First-principles data

| formula | symmetry | case | method | remark | result |
|---|---|---|---|---|---|
| Co4ZnGa3 | P4/mmm | neutral Co vacancy (next to 8 Ga), 32-atom cell | r²SCAN | doubtful: the average over energy may be far from the value at the Fermi level itself, and can even change the other way | density of states within about 0.4 eV of the Fermi level 0.442 states/eV per atom |
| Sr4SbTe2Cl | I4/mmm | (100) surface, 6.5 Å film | HSE | - | ionization potential 4.26 eV |
| Cu2NiAsS4 | I-42m | Cd substituting for Ni, 1 in 4 | MACE-MPA-0 (machine-learned potential) | - | substitution energy -0.32 eV |
| LaAuCu$_4$ | F$\bar{4}$3m, No. 216 | Ag$_\text{Au}$, 1 in 4 | HSE | - | density of states within about 0.4 eV of the Fermi level 0.382 states/eV per atom |
| titanium(IV) sulfide | R3m, No. 160 | two-dimensional crystal, 5 layers | r²SCAN+D3(BJ) | doubtful | electron affinity 6.05 eV |
| CaSb$_2$O$_4$ | C2/m, No. 12 | - | DSH | - | calculated band gap 3.87 eV |
| Mn$_4$Co$_3$Ni | P4/mmm, No. 123 | - | GGA-PBEsol | without LO-TO splitting | highest zone-center phonon frequency 316 cm⁻¹ |
| SrIrBN (100) | P4/nmm, No. 129 | 16.9 Å film | HSE12 | - | work function 3.71 eV |
| MgMnPt$_2$ | P4/mmm, No. 123 | Mo$_\text{Mn}$, 1 in 8 | GGA-PBEsol | not the ground state | density of states within about 0.4 eV of the Fermi level 0.463 states/eV per atom; spin polarisation near the Fermi level 4.30 %; net spin moment of the cell 32.16 μB; largest spin moment on one atom 3.959 μB |
| Pd2Au5Zn | Pbam | neutral Zn vacancy, 32-atom cell | r²SCAN | - | mean outward shift of the defect site's first shell of neighbours -0.010 Å; largest shift of a host atom 0.078 Å |
| Cs$_2$SnSb$_2$ | C2/c, No. 15 | Bi$_\text{Sb}$, 1 in 12 | HSE | - | lattice constant a 11.11 Å; lattice constant b 15.66 Å; lattice constant c 7.550 Å; mean distance from the doped site to its 2 nearest neighbours 2.917 Å; change in volume per atom 0.484 % |
| Au$_3$In$_3$S$_3$TeSe$_2$ | Cm, No. 8 | - | r²SCAN | doubtful: this method may have relaxed the cell to another structure than the given one | bulk modulus 36 GPa |
| YRh$_2$Sn | P6$_3$/mmc, No. 194 | In$_\text{Sn}$, 1 in 8 | r²SCAN | - | density of states within about 0.4 eV of the Fermi level 0.703 states/eV per atom |
| Mg$_3$Y$_3$RhAgCu | P3, No. 143 | neutral V$_\text{Mg}$, 27-atom cell, from the pure elements | PET-MAD-S 1.6 (machine-learned potential) | - | formation energy 1.47 eV |
| TiCo4Ge6 | I-42m | (100) surface, 9.1 Å film | GGA-PBEsol | - | density of states within about 0.2 eV of the Fermi level 0.743 states/eV per atom; spin polarisation near the Fermi level -14.29 %; largest spin moment on one atom 0.771 μB |
| AgZn$_2$Ga (110) | P4/mmm, No. 123 | 9.6 Å film | HSE | - | calculated band gap 0.00 eV |
| cesium hexachlorocerate(IV) | Fm$\bar{3}$m, No. 225 | (111)-oriented surface, 12.2 Å film | r²SCAN | - | calculated band gap 2.00 eV |
| Ta$_3$Mn | Pm$\bar{3}$n, No. 223 | Nb$_\text{Ta}$, 1 in 24 | HSE | doubtful: it includes the strain energy of another functional's geometry | substitution energy 0.00 eV |
| LaRhIn | P31m, No. 157 | neutral Rh$_\text{In}$, 27-atom cell, from the pure elements | r²SCAN+SOC | - | formation energy 1.03 eV |
| Sc$_7$Rh$_2$Se$_2$ | - | slab model of the (010) surface, about 14 Å thick (on the ordered crystal's own axes), with Co for the outermost Rh | r²SCAN | - | work function 3.93 eV |
| CaBe2Ge2-type CeNi$_2$As$_2$ (100) | - | 8.3 Å film | r²SCAN | - | work function 4.07 eV |
| SrCaPb | Pnma, No. 62 | - | HSE | - | calculated widest gap near the Fermi level 0.653 eV; calculated gap between filled and empty levels 0.653 eV |
| KZnP (11$\bar{2}$0) | P6$_3$/mmc, No. 194 | 10.1 Å film | HISS | - | electron affinity 2.28 eV |
| SiGeS$_2$Se$_2$ | P2$_1$, No. 4 | - | DFT-LDA | doubtful: it includes the strain energy of another functional's geometry | energy of mixing from SiSSe and GeSSe in the P21/c structure -1.721 meV/atom |
| Pd$_5$Si | Cmcm, No. 63 | Pb$_\text{Si}$, 1 in 6 | GGA-PBEsol | - | density of states within about 0.4 eV of the Fermi level 0.757 states/eV per atom |
| Nb2MoW5 | Immm | - | OFR2 | - | volume 16.1 Å³ per atom |
| Co6Ni3Cu | Amm2 | (010) surface, 12.3 Å film | GGA-PBEsol | - | net magnetic moment 1.22 μB per atom |
| CdSb$_6$S$_8$I$_4$ | P$\bar{1}$, No. 2 | - | r²SCAN+D3(BJ) | - | calculated widest gap near the Fermi level 1.688 eV; calculated gap between filled and empty levels 1.688 eV |
| SrBi$_2$ZrO$_6$ | R3, No. 146 | Sb$_\text{Bi}$ (site 2 of 2), 1 in 8 | GGA-PBEsol | - | substitution energy 0.00 eV |
| ZrRhPdAl | I-4m2 | (100) surface, 4.1 Å film | GGA-PBEsol | - | surface energy 1.78 J/m² |
| Y3SbO7 | Cmcm | Si substituting for Sb, 1 in 4 | r²SCAN | - | net spin moment of the cell 1 μB; largest spin moment on one atom 0.385 μB |
| InAl$_5$As$_5$Sb | Pm, No. 6 | Si$_\text{As}$ (site 2 of 5), 1 in 20 | r²SCAN+rVV10 | - | substitution energy 1.94 eV |